Computed values

* Ta segregated to the (21-31) twin boundary of hcp Ru, replacing ruthenium 1.6 Å from the grain-boundary plane, one solute atom for every 0.93 nm²: r²SCAN (remark: this method missed its lab check) impurity segregation energy with respect to the substitutional position in bulk Ru (negative = attractive) -0.49 eV